Crystal	Symmetry	Theory	Remark	Alloy formation enthalpy from the Immm parent compounds Pb₃Mg₂Se₂Te₃ and Sn₃Mg₂Se₂Te₃ [meV per atom]
Sn2PbMg2Se2Te3	Immm	HSE06	doubtful: the cell and its end members may not have kept one structure	1.552